formula	case	method	remark	ω_harm [1/cm]
α-cristobalite SiO2(101) with 4.9 single silanols per nm²	band of the Si-O stretch of OH bonded to Si (mixed with the motion of the slab's own bonds; one mode per cell) at the reacting site before the step O-HfCl3* + H2Se → O-HfCl2(SeH)* + HCl (earlier: HfCl4 binds at O-H and loses Cl as HCl), 1.6 nm² cell	rev-vdW-DF2	such values missed their lab check in r2SCAN+rVV10	946